Relaxed structures from a DFT study of these cases:
- In in place of one Zr atom 1.1 Å below the Si-terminated ZrSi2(021) surface; axes c < a < b
- In in place of one Zr atom 4.3 Å below the Si-terminated ZrSi2(021) surface; axes c < a < b

They can include metastable forms, forms that only their symmetry keeps from distorting, and reference structures, such as a clean host or a free molecule. Many lattices were held, and may come from another functional. Learned potentials proposed many of the starting structures, and made any amorphous part.

A slab (1 In, 32 Si and 15 Zr atoms), relaxed in rev-vdW-DF2 with the first 16 atoms held:
48
Lattice="8.4584 0 0 -1.6152 7.2137 0 0 0 25.7" pbc="T T F"
Si 7.926 1.775 5.5
Si 7.119 5.381 5.5
Si 4.59 1.028 5.852
Si 3.782 4.634 5.852
Zr 1.922 0.43 6.544
Zr 1.115 4.037 6.544
Zr 6.049 3.248 6.8
Zr 5.241 6.855 6.8
Si 3.381 2.651 7.493
Si 2.574 6.258 7.493
Si 0.045 1.904 7.844
Si -0.763 5.511 7.844
Si 6.331 1.417 8.789
Si 5.524 5.024 8.789
Si 2.995 0.67 9.141
Si 2.187 4.277 9.141
Zr 0.326 0.069 9.834
Zr -0.488 3.683 9.837
Zr 4.46 2.891 10.147
Zr 3.649 6.499 10.147
Si 1.79 2.295 10.78
Si 0.986 5.907 10.808
Si 6.91 1.547 11.143
Si 6.091 5.154 11.142
Si 4.76 1.053 12.129
Si 3.937 4.68 12.126
Si 1.403 0.305 12.432
Si 0.585 3.928 12.433
Zr 6.374 3.316 13.143
Zr 5.587 6.94 13.129
Zr 2.874 2.534 13.377
Zr 2.059 6.143 13.467
Si 0.245 1.967 14.121
Si -0.6 5.55 14.067
Si 5.299 1.163 14.485
Si 4.478 4.807 14.477
Si 2.258 4.137 15.439
Si 3.049 0.822 15.455
Si 7.444 3.596 15.744
Si 6.644 7.132 15.737
Zr 4.761 2.972 16.411
Zr 3.952 6.542 16.463
Zr 0.515 5.802 16.665
Si 7.151 1.588 17.15
Si 6.355 5.235 17.277
Si 2.672 4.305 17.735
Si 3.538 0.816 17.763
In 1.129 2.016 18.035

A slab (1 In, 32 Si and 15 Zr atoms), relaxed in rev-vdW-DF2 with the first 16 atoms held:
48
Lattice="8.4584 0 0 -1.6152 7.2137 0 0 0 25.7" pbc="T T F"
Si 7.926 1.775 5.5
Si 7.119 5.381 5.5
Si 4.59 1.028 5.852
Si 3.782 4.634 5.852
Zr 1.922 0.43 6.544
Zr 1.115 4.037 6.544
Zr 6.049 3.248 6.8
Zr 5.241 6.855 6.8
Si 3.381 2.651 7.493
Si 2.574 6.258 7.493
Si 0.045 1.904 7.844
Si -0.763 5.511 7.844
Si 6.331 1.417 8.789
Si 5.524 5.024 8.789
Si 2.995 0.67 9.141
Si 2.187 4.277 9.141
Zr 0.334 0.077 9.836
Zr -0.484 3.677 9.843
Zr 4.46 2.896 10.167
Zr 3.658 6.499 10.172
Si 1.776 2.294 10.722
Si 1.004 5.907 10.79
Si 6.885 1.533 11.134
Si 6.085 5.161 11.133
Si 4.775 1.094 12.2
Si 3.99 4.659 12.214
Si 1.353 0.183 12.414
Si 0.481 4.019 12.417
Zr 6.399 3.334 13.126
Zr 5.591 6.932 13.146
Zr 2.072 6.146 13.431
In 2.555 2.486 13.463
Si -0.609 5.55 14.124
Si 0.018 1.898 14.215
Si 5.462 1.23 14.569
Si 4.709 4.843 14.599
Si 3.313 0.719 15.48
Si 2.524 4.382 15.485
Si 7.449 3.59 15.858
Si 6.656 7.148 15.887
Zr 3.957 6.571 16.539
Zr 1.333 2.191 16.632
Zr 4.769 2.971 16.566
Zr 0.513 5.792 16.658
Si 7.178 1.614 17.343
Si 6.354 5.192 17.391
Si 3.462 0.759 17.815
Si 2.64 4.398 17.819

A slab (1 In, 32 Si and 15 Zr atoms), relaxed in rev-vdW-DF2 with the first 16 atoms held:
48
Lattice="8.4584 0 0 -1.6152 7.2137 0 0 0 25.7" pbc="T T F"
Si 7.926 1.775 5.5
Si 7.119 5.381 5.5
Si 4.59 1.028 5.852
Si 3.782 4.634 5.852
Zr 1.922 0.43 6.544
Zr 1.115 4.037 6.544
Zr 6.049 3.248 6.8
Zr 5.241 6.855 6.8
Si 3.381 2.651 7.493
Si 2.574 6.258 7.493
Si 0.045 1.904 7.844
Si -0.763 5.511 7.844
Si 6.331 1.417 8.789
Si 5.524 5.024 8.789
Si 2.995 0.67 9.141
Si 2.187 4.277 9.141
Zr 0.278 0.063 9.827
Zr -0.49 3.677 9.808
Zr 4.468 2.891 10.117
Zr 3.644 6.501 10.142
Si 1.791 2.304 10.749
Si 0.983 5.893 10.741
Si 6.895 1.655 11.216
Si 6.139 5.047 11.216
Si 4.774 1.126 12.148
Si 3.992 4.629 12.144
Si 1.383 0.308 12.348
Si 0.478 3.903 12.41
Zr 5.486 6.911 13.077
Zr 2.805 2.523 13.383
Zr 2.019 6.133 13.353
Si 0.25 1.806 13.967
Si -0.62 5.7 13.98
Si 5.255 1.264 14.475
Si 4.469 4.713 14.477
In 7.014 3.463 15.021
Si 3.063 0.692 15.363
Si 2.243 4.283 15.381
Si 6.535 7.144 15.678
Zr 3.7 6.519 16.432
Zr 1.103 2.167 16.643
Zr 4.529 2.894 16.568
Zr 0.293 5.717 16.621
Si 6.926 1.248 17.418
Si 5.993 5.497 17.47
Si 3.206 0.699 17.709
Si 7.267 3.542 17.711
Si 2.512 4.374 17.739
